Simulation summary

Q: What does DFT (PBEsol) give for Ba3As2Sb in P-62m (remark: without LO-TO splitting)?
A: The highest-frequency Γ mode without LO–TO splitting is 198 cm-1.

Task: estimate the PET-OMat-S (machine-learned potential) result for CaSnS2 in P4/mmm (remark: without LO-TO splitting).
Answer: highest-frequency Γ mode without LO–TO splitting 197 cm-1

Task: estimate the r²SCAN+rVV10 result for FeMoSe4Cl in P4/nmm (remark: doubtful; without LO-TO splitting).
Answer: highest-frequency Γ mode without LO–TO splitting 343 cm-1

Q: What does SevenNet-0+D3(BJ) (machine-learned potential) give for Bi2Si3Se9 in P63/m (remark: without LO-TO splitting)?
A: The highest-frequency Γ mode without LO–TO splitting is 453 cm-1.

Task: estimate the rVV10 result for HfCr4Al3 in P4/mmm (remark: without LO-TO splitting).
Answer: highest-frequency Γ mode without LO–TO splitting 316 cm-1

Q: What does PET-MAD-S 1.6 (machine-learned potential) give for Cs2WCl4I2 in I4/mmm (remark: without LO-TO splitting)?
A: The highest-frequency Γ mode without LO–TO splitting is 314 cm-1.

Task: estimate the PET-OMat-S (machine-learned potential) result for Ta3GeN in Cmcm (remark: without LO-TO splitting).
Answer: highest-frequency Γ mode without LO–TO splitting 648 cm-1

Q: What does PET-OMat-S (machine-learned potential) give for TaNbNiAl in F-43m (remark: without LO-TO splitting)?
A: The highest-frequency Γ mode without LO–TO splitting is 276 cm-1.

Task: estimate the PET-MAD-S 1.6 (machine-learned potential) result for PbSiCl6 in Fm-3m (remark: without LO-TO splitting).
Answer: highest-frequency Γ mode without LO–TO splitting 357 cm-1

Q: What does MACE-MPA-0 (machine-learned potential) give for SrV2MoO8 in C2/m (remark: without LO-TO splitting)?
A: The highest-frequency Γ mode without LO–TO splitting is 943 cm-1.

Task: estimate the MACE-MPA-0 (machine-learned potential) result for Mg2LuBiO6 in R3 (remark: without LO-TO splitting).
Answer: highest-frequency Γ mode without LO–TO splitting 596 cm-1

Q: What does MACE-MPA-0 (machine-learned potential) give for HfW2TaC4 in C2/m (remark: without LO-TO splitting)?
A: The highest-frequency Γ mode without LO–TO splitting is 624 cm-1.